compound; case; functional; remark; dissociation energy at 0 K [eV]
H atom loss from gas-phase SiHI2⁻ to give SiI2⁻; -; ωB97M-V//ωB97X-D3(BJ); not checked against measurements; 3.17
gas-phase dissociation SnF4(NCMe)⁻ (in loosely held pieces) → SnF3(NCMe)⁻ (as loosely held pieces) + F; NCMe: acetonitrile; ωB97M-V//ωB97X-D3(BJ); not checked against measurements; 2.74